First-principles data

Re diffusion within the Σ5 symmetric tilt grain boundary with (310) boundary plane and [001] tilt axis in fcc Rh by DFT-PBEsol (remark: the same calculation in r2SCAN missed its lab check) => diffusion barrier of the Re_RhV_Rh pair along [001] 1.27 eV, diffusion barrier of the Re_RhV_Rh pair along [1-30] 1.32 eV, activation energy for migration of the Re interstitial or interstitialcy along [001] 0.43 eV, activation energy for migration of the Re interstitial or interstitialcy along [1-30] 0.77 eV